DFT results

[AM05] cubic PdTe [F-43m] (remark: doubtful: it includes the strain energy of another functional's geometry): energy relative to the P63/mmc structure = 255.3 meV/atom